Calculated properties

Within DD-PBE0 on HSE06 geometries, Tl on Si's site in diamond cubic Si (Fd-3m) (charge 0, spin 1/2, about C3v symmetry, nucleus: Si with 3 Si at 2.33 Å and 1 Tl at 2.64 Å, with the most spin) (remark: probably depends on the cell's size) is found to have a spin-up minus spin-down electron count in the atom's Voronoi cell of 0.164 electrons.